DFT results

(001) InScLa surface (space group No. 129), 7.8 Å thick film
functional: MS-PBEl
work function φ: 2.37 eV

Ir₄YMg (space group No. 216), neutral Y on the Ir site (Y_Ir), 24-site supercell, all Δμ = 0 relative to the elemental phases
functional: r2SCAN+SOC
defect formation energy: 1.23 eV